First-principles data

| compound | space group | system | theory | result | experiment |
|---|---|---|---|---|---|
| CsLuF₄ | Cmcm, No. 63 | - | r2SCAN+rVV10 | density ρ 5.11 g/cm³; atomisation energy per atom 5.42 eV per atom | - |
| AuGaCl₄ | Cmcm, No. 63 | - | r2SCAN+rVV10 | density ρ 4.21 g/cm³; signed distance to the hull of all other phases (positive above) 57 meV per atom; atomisation energy per atom 2.97 eV per atom | - |
| Zr₂TiGeO₈ | Cmmm, No. 65 | - | DFT-r2SCAN | density ρ 5.25 g/cm³; signed distance to the hull of all other phases (positive above) 123 meV per atom; atomisation energy per atom 6.60 eV per atom | - |
| ZrSnO4 | Pmmm | - | r2SCAN+rVV10 | density ρ 6.10 g/cm³; atomisation energy per atom 6.31 eV per atom | - |
| MgRhGeH | P4/nmm, No. 129 | - | DFT-PBEsol | density ρ 6.26 g/cm³; D(EF) 0.24 per eV per atom | - |
| Zr₆PbBi | Pm3̄, No. 200 | - | DFT-PBEsol | density ρ 9.03 g/cm³; D(EF) 1.51 per eV per atom | - |
| CsLiWO4 | P63 | no spin | DFT-r2SCAN | density ρ 4.55 g/cm³; atomisation energy per atom 5.50 eV per atom | - |
| InTh₂N₂ | I4/mmm, No. 139 | - | DFT-PBE | density ρ 8.67 g/cm³; signed distance to the hull of all other phases (positive above) -16 meV per atom; atomisation energy per atom 6.35 eV per atom; D(EF) 0.32 per eV per atom | - |
| YAgTe₂ | P3m1, No. 156 | - | r2SCAN+rVV10 | density ρ 5.99 g/cm³; atomisation energy per atom 4.18 eV per atom | density = 6.6 g/cm³ (trigonal, CuScS2 type, X-ray) |
| La3Pb | Pm-3m | - | DFT-r2SCAN | density ρ 7.88 g/cm³; signed distance to the hull of all other phases (positive above) 9 meV per atom; atomisation energy per atom 4.14 eV per atom; D(EF) 1.10 per eV per atom | - |
| SrInSn₂ | P4/mmm, No. 123 | - | DFT-r2SCAN | density ρ 6.44 g/cm³; signed distance to the hull of all other phases (positive above) 89 meV per atom; atomisation energy per atom 3.06 eV per atom; D(EF) 0.56 per eV per atom | - |
| CsBrF₂ | R3̄m, No. 166 | - | r2SCAN+rVV10 | density ρ 4.62 g/cm³; signed distance to the hull of all other phases (positive above) -46 meV per atom; atomisation energy per atom 2.96 eV per atom | - |
| rock-salt palladium hydride | - | - | DFT-PBEsol | density ρ 10.57 g/cm³; D(EF) 0.23 per eV per atom | - |
| NaWO₂N | I4cm, No. 108 | - | r2SCAN+rVV10 | density ρ 7.13 g/cm³; signed distance to the hull of all other phases (positive above) 74 meV per atom; atomisation energy per atom 5.74 eV per atom | - |
| chromium mononitride | P6₃/mmc, No. 194 | - | DFT-r2SCAN | density ρ 6.20 g/cm³; signed distance to the hull of all other phases (positive above) 22 meV per atom; atomisation energy per atom 4.98 eV per atom | CrN (NaCl type, Fm-3m): cohesive energy = 5.14 eV per atom; CrN (cubic, Fm-3m): density = 6.14 g/cm³ (theoretical) |
| Ti₂O₂NI | P2₁/m, No. 11 | - | optB86b-vdW | density ρ 4.21 g/cm³; signed distance to the hull of all other phases (positive above) 142 meV per atom; D(EF) 0.45 per eV per atom | - |
| cubic antiperovskite La₃AlN | - | - | r2SCAN+rVV10 | density ρ 5.79 g/cm³; signed distance to the hull of all other phases (positive above) -62 meV per atom; atomisation energy per atom 5.15 eV per atom; D(EF) 0.46 per eV per atom | - |
| Li2HgSnSe4 | I-42m | - | DFT-r2SCAN | density ρ 5.14 g/cm³; signed distance to the hull of all other phases (positive above) -15 meV per atom; atomisation energy per atom 2.93 eV per atom | Li2HgSnSe4 (Pmn21): density = 5.219 g/cm³ (single crystal, calculated from X-ray cell) |
| Tl₂ZnS₄ | P2₁/m, No. 11 | - | r2SCAN+rVV10 | density ρ 5.96 g/cm³; signed distance to the hull of all other phases (positive above) 87 meV per atom; atomisation energy per atom 3.05 eV per atom | - |
| Cu₂MnSn | Fm3̄m, No. 225 | - | DFT-r2SCAN | density ρ 8.38 g/cm³; signed distance to the hull of all other phases (positive above) 71 meV per atom; atomisation energy per atom 3.56 eV per atom; D(EF) 0.25 per eV per atom | - |
| Nd₂TiO₂N₂ | P4₂/ncm, No. 138 | NSP calculation | DFT-r2SCAN | density ρ 6.88 g/cm³ | - |
| LiCu₂VO₄ | I4̄, No. 82 | - | DFT-r2SCAN | density ρ 4.69 g/cm³; signed distance to the hull of all other phases (positive above) 25 meV per atom; atomisation energy per atom 4.93 eV per atom | - |
| BaMgTa₂O₆ | R3, No. 146 | - | DFT-r2SCAN | density ρ 8.10 g/cm³; signed distance to the hull of all other phases (positive above) 279 meV per atom; atomisation energy per atom 6.50 eV per atom; D(EF) 0.32 per eV per atom | - |
| NaTiO(PO₄) | C2/c, No. 15 | - | DFT-r2SCAN | density ρ 3.36 g/cm³; atomisation energy per atom 5.72 eV per atom | - |
| LaC₈ | Fmmm, No. 69 | - | DFT-r2SCAN | density ρ 3.91 g/cm³; signed distance to the hull of all other phases (positive above) 40 meV per atom; atomisation energy per atom 7.29 eV per atom; D(EF) 0.15 per eV per atom | - |
| MgIrSn | F4̄3m, No. 216 | - | DFT-PBEsol | density ρ 9.25 g/cm³; D(EF) 0.51 per eV per atom | - |
| LiTlO | Pmmn, No. 59 | - | rev-vdW-DF2 | density ρ 7.45 g/cm³; signed distance to the hull of all other phases (positive above) 10 meV per atom | - |
| Bi₂HgS₄ | Fd3̄m, No. 227 | - | DFT-r2SCAN | density ρ 6.52 g/cm³; signed distance to the hull of all other phases (positive above) 58 meV per atom; atomisation energy per atom 2.74 eV per atom | Bi2HgS4 (grumiplucite, C2/m): density = 7.02 g/cm³ (calculated from X-ray cell) |
| YAcBr₆ | P6̄, No. 174 | - | r2SCAN+rVV10 | density ρ 5.37 g/cm³; signed distance to the hull of all other phases (positive above) 44 meV per atom; atomisation energy per atom 4.35 eV per atom | - |
| potassium ditungstate | P2₁/c, No. 14 | - | DFT-r2SCAN | density ρ 5.78 g/cm³; signed distance to the hull of all other phases (positive above) -20 meV per atom; atomisation energy per atom 5.81 eV per atom | - |
| NbSeS₂ | P1̄, No. 2 | - | r2SCAN+rVV10 | density ρ 4.87 g/cm³; signed distance to the hull of all other phases (positive above) 35 meV per atom; atomisation energy per atom 4.79 eV per atom | - |
| Ba₂Bi | I4/mmm, No. 139 | - | DFT-PBEsol | density ρ 6.23 g/cm³; D(EF) 0.71 per eV per atom | - |